DFT results

| Crystal | Space group | System | Method | Remark | Result | measured |
|---|---|---|---|---|---|---|
| CsBrF6 | R-3m | on the lattice of CsClF6 | mBEEF | - | calculated minimum direct energy gap 4.273 eV | - |
| PbSSeSn2Te | I4mm, No. 107 | - | DFT-HSE06 | - | calculated minimum direct energy gap 0.473 eV | - |
| 33R-CSi | R3m, No. 160 | +1% (11-20) biaxial strain | DD-r2SCANH | - | calculated minimum direct energy gap 4.348 eV | unstrained CSi (3C, F-43m): smallest direct gap 6.0 eV (298 K) |
| ilmenite-type GeO3Zn | - | - | DFT-HSE06 | - | calculated minimum direct energy gap 4.553 eV | - |
| F4LaTl | P4/mmm, No. 123 | - | DFT-PBEsol | - | calculated minimum direct energy gap 4.223 eV | - |
| InAlSe3 | R32 | - | N12-SX | - | calculated minimum direct energy gap 1.204 eV | - |
| Cd4Mg2Se5Te | P3m1, No. 156 | - | DFT-HSE06 | - | calculated minimum direct energy gap 1.173 eV; harmonic average of the effective mass of holes over crystal directions 0.374 m0 | - |
| Cd2In2O5 | R3m, No. 160 | fixed Zn2In2O5 cell | sX-LDA | - | calculated minimum direct energy gap 1.873 eV | - |
| F4InMgRb | I4mm, No. 107 | - | DFT-HSE06 | - | calculated minimum direct energy gap 4.140 eV | - |
| AuIn2LiO4 | P-6m2, No. 187 | at 4 GPa | HISS | - | calculated minimum direct energy gap 3.405 eV | - |
| Mg2Pb2S5Sn | R3m, No. 160 | - | DFT-HSE06 | - | calculated minimum direct energy gap 1.227 eV | - |
| Mo2S5TeW | P3m1, No. 156 | -0.5% (0001) biaxial strain | GFN1-xTB (tight binding) | doubtful: it relaxed to a cell whose proportions differ from the given one's by over 8% | calculated minimum direct energy gap 0.714 eV | - |